DFT results

triclinic KRb2SnPbCl8 (P-1, triclinic) / r2SCAN / energy of mixing from KRb2Pb2Cl8 and KRb2Sn2Cl8 in the P-1 structure: -37.28 meV/atom